Calculated properties

Calculations on V5TaIr2 (P-4m2, No. 115) with r2SCAN meta-GGA yield a phonon resistivity ρ_ph perpendicular to c at room temperature of 18.38 uOhm cm, a phonon-limited electrical resistivity ρ_c at room temperature of 18.39 uOhm cm, a λ_e-ph of 0.234 and an electronic mean free path ℓ at room temperature of 8.261 nm.

Calculations on AgCuTlInTe4 (I-4, No. 82) with BEEF-vdW (remark: without LO-TO splitting) yield a maximum zone-center phonon frequency (no LO-TO splitting) of 157 cm⁻¹.

Calculations on MoSbAs (Cmc2_1, No. 36) with DFT (PBEsol) yield a formation energy from the elements of -0.05 eV per atom.

Calculations on SrCa3Hg2Ge2 (P-4m2, No. 115) with DFT (PBEsol) yield a transverse elastic wave velocity in the polycrystal of 2.264 km/s and a Debye temperature from elastic constants of 253.0 K.

With DFT-LDA, we obtain for GeSi2 (I4_1/amd, No. 141) (-1% uniaxial strain parallel to [100]) a calculated minimum direct band gap of 0.343 eV.

Calculations on Cd2SnSSe2 (P3m1, No. 156) (lattice parameters set to Cd2ZnSSe2 values) with r2SCAN meta-GGA yield a minimum optical phonon frequency ω_min at the Γ point (imaginary modes negative) of -48.91 cm⁻¹.

Calculations on InAlSe2 (C2/c) with AK13 yield a m_e* of 0.28 m0.

With HSE06 hybrid DFT, we obtain for CdHgZn2Te4 (P-42m, No. 111) a calculated energy gap of 1.25 eV.